Computed values

[PBEsol] InTiF5 (Imm2), (010) surface, 8.9 Å film: mean distance to the nearest neighbour = 1.916 Å, distance between the film's outermost nuclei = 7.434 Å, shortest distance between two atoms = 1.769 Å
[r2SCAN] Th2Ge (No. 140), (1 0 1) face, 9.3 Å film: mean distance to the nearest neighbour = 3.071 Å, distance between the film's outermost nuclei = 7.490 Å, shortest distance between two atoms = 2.901 Å